Computed values

At the r²SCAN level, Mo$_{6}$ScS$_{8}$ (P-1, #2) shows a ΔH$_{f}$ of -1.02 eV/atom. According to PBE, Ba$_{3}$GeO (Pm-3m, #221) has a ΔH$_{f}$ of -1.30 eV/atom. At the PBE level, Th$_{2}$CN (I4$_{1}$/amd, #141) shows a ΔH$_{f}$ of -0.93 eV/atom. At the r²SCAN level, Cu4HgCdS4 (C2) shows a ΔH$_{f}$ of -0.31 eV/atom. At the r2SCAN+rVV10 level, PbPt$_{2}$Yb (Pmma, #51) shows a ΔH$_{f}$ of -0.77 eV/atom. At the r²SCAN level, NiSmGe (P4/nmm, #129) shows a ΔH$_{f}$ of -0.76 eV/atom. Experimentally, PbSe (Fm-3m) has a formation enthalpy of -102.9 kJ/mol, or -0.5332 eV/atom (298 K). At the r2SCAN+rVV10 level, rock-salt lead selenide (Fm-3m, #225) shows a ΔH$_{f}$ of -0.67 eV/atom. At the PBE level, Re$_{4}$ZrY (P-3m1, #164) shows a ΔH$_{f}$ of -0.28 eV/atom. At the r²SCAN level, MoLiNaO$_{4}$ (Cmcm, #63) shows a ΔH$_{f}$ of -2.25 eV/atom. At the optB86b-vdW level, LiSbTeO$_{6}$ (R3, #146) shows a ΔH$_{f}$ of -1.39 eV/atom. At the r²SCAN level, W$_{2}$TiB$_{4}$ (Immm, #71) shows a ΔH$_{f}$ of -0.69 eV/atom. At the r²SCAN level, Ti$_{5}$CN$_{7}$ (P4/mmm, #123) shows a ΔH$_{f}$ of -1.44 eV/atom. According to r²SCAN, PdHfSrLi (P4/nmm, #129) has a ΔH$_{f}$ of -0.30 eV/atom. According to r2SCAN+rVV10, Be$_{2}$BaSe$_{3}$ (Cmcm, #63) has a ΔH$_{f}$ of -1.39 eV/atom. At the r²SCAN level, Gd2Ni (P63/mmc) shows a ΔH$_{f}$ of -0.04 eV/atom. At the r²SCAN level, IrCaSi$_{3}$ (I4mm, #107) shows a ΔH$_{f}$ of -0.67 eV/atom. According to r2SCAN+rVV10, La$_{3}$AsS$_{3}$ (C2, #5) has a ΔH$_{f}$ of -2.35 eV/atom. According to r2SCAN+rVV10, Pt$_{2}$ZrBa (Pmmn, #59) has a ΔH$_{f}$ of -0.85 eV/atom. At the r2SCAN+rVV10 level, CsCu2Si (P63/mmc) shows a ΔH$_{f}$ of -0.05 eV/atom. According to r²SCAN, InCu$_{2}$Gd$_{2}$ (P4/mbm, #127) has a ΔH$_{f}$ of -0.39 eV/atom. According to r2SCAN+rVV10, TlPb2Cl2F5 (R3m) has a ΔH$_{f}$ of -1.93 eV/atom. At the r²SCAN level, CdCs$_{2}$SiO$_{4}$ (I-4, #82) shows a ΔH$_{f}$ of -2.17 eV/atom. According to r²SCAN, Be$_{71}$Au (P-62m, #189) has a ΔH$_{f}$ of 0.00 eV/atom. At the r²SCAN level, YAl2Ge2 (P-3m1) shows a ΔH$_{f}$ of -0.48 eV/atom.